Simulation summary

N substituting for O (next to 4 Li and 2 Ti) in LiTiO2 (space group P4/mmm) (1 in 16) was studied in SevenNet-l3i5 (machine-learned potential), where its substitution energy equals 2.9 eV.
Within PET-MAD-S 1.6 (machine-learned potential), Si substituting for Sb in MgAgSb (space group F-43m) (1 in 8) is found to have a substitution energy of 0.8 eV.
Within DFT (LDA), K_La in LaPd2Sb2 (space group P4/nmm) (site fraction 1/6) is found to have a substitution energy of 2.1 eV.
Within rev-vdW-DF2, Si_Ge in Ge (germanium) (space group P-3m1) (-2% biaxial strain in the (0001) plane, 1/36 doping) (remark: doubtful: it includes the strain energy of another functional's geometry) is found to have a substitution energy of 0.1 eV.
Within AM05, Sn substituting for In (next to 2 As, 1 P and 1 Sb) in In6SbAs2P3 (space group P31m) (1 in 18) (remark: doubtful: it includes the strain energy of another functional's geometry) is found to have a substitution energy of 0.6 eV.
Within DFT (PBEsol), Te_Sb (site 5 of 5) in Ga4Al4As3Sb5 (space group P1) (site fraction 1/10) (remark: doubtful: it includes the strain energy of another functional's geometry) is found to have a substitution energy of 0.0 eV.
Within SevenNet-0 (machine-learned potential), In substituting for Sn (site 1 of 2) in Sn2Si4CGe5 (space group P1) (1 in 4) (remark: doubtful: it relaxed to a cell whose proportions differ from the given one's by over 8%) is found to have a substitution energy of -0.1 eV.
As_O (site 3 of 3) in Ta2O5 (tantalum pentoxide) (space group Cmmm) (site fraction 1/20) was studied in MACE-MPA-0 (machine-learned potential), where its substitution energy equals 6.9 eV.
Within DFT (PBE), Ag_Cd in ordered Cd0.5Zn0.5O (space group P3m1) (site fraction 1/9) (remark: doubtful: it includes the strain energy of another functional's geometry) is found to have a substitution energy of 2.8 eV.
Ga_Sn in Mn3Sn (space group P6_3/mmc) (site fraction 1/6) was studied in DFT (PBE) (remark: doubtful: it includes the strain energy of another functional's geometry), where its substitution energy equals -0.2 eV.
Within MACE-MPA-0 (machine-learned potential), Pb substituting for Sn in SnP (space group P-3m1) (1 in 18) (remark: doubtful: it relaxed to a cell whose proportions differ from the given one's by over 8%) is found to have a substitution energy of 0.3 eV.
Within PET-MAD-S 1.6 (machine-learned potential), P_As in rocksalt tin arsenide (space group Fm-3m) (site fraction 1/16) is found to have a substitution energy of 0.1 eV.
P_Si (3-fold site) in Si2CGe (space group P3m1) (site fraction 1/18) was studied in DFT (LDA) (remark: doubtful: it includes the strain energy of another functional's geometry), where its substitution energy equals 1.1 eV.
Au substituting for Cu in NiCuSi (space group F-43m) (1 in 8) was studied in PET-OMat-S (machine-learned potential), where its substitution energy equals 0.4 eV.
N_Te (next to 3 Mg and 1 Zn) in ordered Mg0.5Zn0.5Te (space group P3m1) (site fraction 1/18) was studied in DFT (PBEsol), where its substitution energy equals 1.3 eV.
Cr substituting for Ta in TaVS4 (space group P-6m2) (1 in 4) was studied in PBE+D3(BJ), where its substitution energy equals 1.1 eV.
Within MACE-MPA-0+D3(BJ) (machine-learned potential), Co substituting for Ga in luzonite-type Ga3InP4 (space group P-43m) (1 in 12) is found to have a substitution energy of 0.9 eV.
Within r2SCAN+D3(BJ), In_Ge (site 3 of 3) in ordered Sn0.25Ge0.375Si0.375 (space group P3m1) (site fraction 1/12) (remark: doubtful: it includes the strain energy of another functional's geometry) is found to have a substitution energy of 0.7 eV.
W substituting for Nb in NbMoN2 (space group Pmm2) (1 in 8) was studied in DFT (r2SCAN), where its substitution energy equals 2.3 eV.
Bi_Hf in ordered Ti0.5Hf0.5Se2 (space group P-3m1) (site fraction 1/4) was studied in PET-OMAD-S (machine-learned potential) (remark: doubtful: it includes the strain energy of another functional's geometry), where its substitution energy equals 4.1 eV.
Within DFT (PBEsol), O_N (site 1 of 4) in Sc5InN6 (space group Cmmm) (site fraction 1/12) (remark: doubtful: it includes the strain energy of another functional's geometry) is found to have a substitution energy of -2.6 eV.
Within PET-OMat-S (machine-learned potential), Ni_Ti in B27 titanium monosilicide (site fraction 1/16) is found to have a substitution energy of 2.1 eV.
Within DFT (PBEsol), S_P in B3N2P (space group P3m1) (site fraction 1/4) is found to have a substitution energy of 0.8 eV.
Ti_Mo (site 1 of 2) in MoN (molybdenum mononitride) (space group P6_3/mmc) (site fraction 1/16) was studied in DFT (PBEsol) (remark: doubtful: it includes the strain energy of another functional's geometry), where its substitution energy equals -3.2 eV.